Simulation summary

HSE06 (partly with r2SCAN force constants) + T-matrix and Boltzmann transport run on Si, O(Si), charge -1, 1 unpaired electron, O relaxed off the site, like an interstitial beside a vacancy, no free-carrier scattering, 1e20 defects/cm³ (remark: the same calculation in r2SCAN missed its lab check on dopants that give free carriers; leaves out scattering by the defect's spin or reorientation; from a small supercell, whose images affect the defect strongly) finished: reduction of the lattice thermal conductivity at 300 K = 62 %, added thermal resistivity at 300 K = 9.3 m K/kW
r2SCAN + T-matrix and Boltzmann transport run on GaN, Nb(Ga), charge +2, no free-carrier scattering, 1e20 defects/cm³, averaged over directions (remark: this method missed its lab check on dopants that give free carriers; the defect's scattering is probably a little low) finished: reduction of the lattice thermal conductivity at 300 K = 36 %, added thermal resistivity at 300 K = 2.3 m K/kW
r2SCAN + T-matrix and Boltzmann transport run on rutile GeO2 (space group P42/mnm), Si on Ge's site, neutral, 1e20 defects/cm³, averaged over directions (remark: this method missed its lab check) finished: reduction of the lattice thermal conductivity at 300 K = 7.3 %, added thermal resistivity at 300 K = 1.5 m K/kW
r2SCAN + T-matrix and Boltzmann transport run on GaP, Sn(P), charge -1, no free-carrier scattering, 1e20 defects/cm³ (remark: this method missed its lab check on dopants that give free carriers; the defect's scattering is probably a little low) finished: reduction of the lattice thermal conductivity at 300 K = 62 %, added thermal resistivity at 300 K = 16 m K/kW
r2SCAN + T-matrix and Boltzmann transport run on 4H-SiC (space group P63mc), Sn on Si's site, 4H polytype, hexagonal (h) Si site, neutral, 1e20 defects/cm³, averaged over directions (remark: this method missed its lab check) finished: reduction of the lattice thermal conductivity at 300 K = 61 %, added thermal resistivity at 300 K = 3.6 m K/kW
r2SCAN + T-matrix and Boltzmann transport run on InP, O(P), charge -1, no free-carrier scattering, 1e20 defects/cm³ (remark: this method missed its lab check on dopants that give free carriers; the defect's scattering is probably a little low) finished: reduction of the lattice thermal conductivity at 300 K = 55 %, added thermal resistivity at 300 K = 19 m K/kW
PBEsol (partly with r2SCAN force constants) + T-matrix and Boltzmann transport run on cubic BN (space group F-43m, No. 216), Zn(i), charge +2, no free-carrier scattering, 1e20 defects/cm³ (remark: the same calculation in r2SCAN missed its lab check on dopants that give free carriers; the defect's scattering is probably a little low; from a small supercell, whose images affect the defect strongly) finished: reduction of the lattice thermal conductivity at 300 K = 70 %, added thermal resistivity at 300 K = 2.6 m K/kW
PBEsol (partly with r2SCAN force constants) + T-matrix and Boltzmann transport run on cubic C (space group Fd-3m, No. 227), Zn(i), charge -1, 1 unpaired electron, no free-carrier scattering, 1e20 defects/cm³ (remark: the same calculation in r2SCAN missed its lab check on dopants that give free carriers; leaves out scattering by the defect's spin or reorientation; from a small supercell, whose images affect the defect strongly) finished: reduction of the lattice thermal conductivity at 300 K = 80 %, added thermal resistivity at 300 K = 1.8 m K/kW